According to r²SCAN, the PtCu3(11-20) surface in R-3m, No. 166 (slab thickness = 4.0 Å) has a WF of 4.78 eV.